When D0c Pt3Al (crystal structure from r2SCAN) is calculated with GGA-PBEsol (remark: the lattice has imaginary phonons at 295 K in one or more functionals), the ρλ along the a axis at constant λ is 11.9 ×10⁻¹⁶ Ω m², the (ρ₀λ)_c, constant mean free path is 15.4 ×10⁻¹⁶ Ω m² and the resistivity-mean free path product ρλ in the constant-λ approximation (from the orientationally averaged conductivity) is 12.9 ×10⁻¹⁶ Ω m².

When Heusler Ni2NbGa (space group Fm-3m) (r2SCAN structure) is calculated with r²SCAN (remark: the lattice has imaginary phonons at 295 K in one or more functionals), the resistivity–mean free path product, constant-λ approximation is 12.5 ×10⁻¹⁶ Ω m².

When Ca4In2N (space group I41/amd) (r2SCAN structure) is calculated with r²SCAN, the ρλ along the a axis at constant λ is 27.5 ×10⁻¹⁶ Ω m², the (ρ₀λ)_c, constant mean free path is 130 ×10⁻¹⁶ Ω m² and the resistivity-mean free path product ρλ in the constant-λ approximation (from the orientationally averaged conductivity) is 37.3 ×10⁻¹⁶ Ω m².

When filled skutterudite LaRu4P12 (crystal structure from r2SCAN) is calculated with GGA-PBEsol, the resistivity–mean free path product, constant-λ approximation is 49.2 ×10⁻¹⁶ Ω m².

When hexagonal SrIn2 (space group P63/mmc) (crystal structure from r2SCAN) is calculated with GGA-PBEsol, the ρλ along the a axis at constant λ is 54.5 ×10⁻¹⁶ Ω m², the (ρ₀λ)_c, constant mean free path is 122 ×10⁻¹⁶ Ω m² and the resistivity-mean free path product ρλ in the constant-λ approximation (from the orientationally averaged conductivity) is 66.8 ×10⁻¹⁶ Ω m².

When tetragonal Y2CdGe2 (space group P4/mbm) (crystal structure from r2SCAN) is calculated with GGA-PBEsol, the ρλ along the a axis at constant λ is 35.2 ×10⁻¹⁶ Ω m², the (ρ₀λ)_c, constant mean free path is 21.3 ×10⁻¹⁶ Ω m² and the resistivity-mean free path product ρλ in the constant-λ approximation (from the orientationally averaged conductivity) is 28.9 ×10⁻¹⁶ Ω m².

We ran GGA-PBEsol on L12 PdCu3 (remark: not checked against measurements) and found that its resistivity–mean free path product, constant-λ approximation is 8.05 ×10⁻¹⁶ Ω m².

We ran RPBE on theta-TaN (space group P-6m2) (remark: not checked against measurements) and found that its ρλ along the a axis at constant λ is 173 ×10⁻¹⁶ Ω m², its (ρ₀λ)_c, constant mean free path is 312 ×10⁻¹⁶ Ω m² and its (ρ₀λ)_avg, average over transport directions, constant mean free path is 204 ×10⁻¹⁶ Ω m².

When Cr3Si-type Mo3Sn is calculated with TASK (remark: not checked against measurements), the resistivity–mean free path product, constant-λ approximation is 9.81 ×10⁻¹⁶ Ω m².

We ran r2SCAN + SOC on rhombohedral HgTaS2 (space group R-3m) (crystal structure from r2SCAN) (remark: without dispersion, so weakly bound layers or chains may lie too far apart; the lattice has imaginary phonons at 295 K in one or more functionals) and found that its ρλ along the a axis at constant λ is 14.0 ×10⁻¹⁶ Ω m², its (ρ₀λ)_c, constant mean free path is 96.8 ×10⁻¹⁶ Ω m² and its resistivity-mean free path product ρλ in the constant-λ approximation (from the orientationally averaged conductivity) is 19.6 ×10⁻¹⁶ Ω m².

When Sc3Ni4Si4 (space group Immm) (r2SCAN structure, axes a < b < c) is calculated with LAK, the ρλ along the a axis at constant λ is 16.9 ×10⁻¹⁶ Ω m², the ρ₀λ product along b (constant mean free path approximation) is 35.1 ×10⁻¹⁶ Ω m², the (ρ₀λ)_c, constant mean free path is 23.3 ×10⁻¹⁶ Ω m² and the resistivity-mean free path product ρλ in the constant-λ approximation (from the orientationally averaged conductivity) is 23.0 ×10⁻¹⁶ Ω m².

When cubic Li2CdPb (space group F-43m) (crystal structure from r2SCAN) is calculated with GGA-PBEsol (remark: the lattice has imaginary phonons at 295 K in one or more functionals), the resistivity–mean free path product, constant-λ approximation is 34.5 ×10⁻¹⁶ Ω m².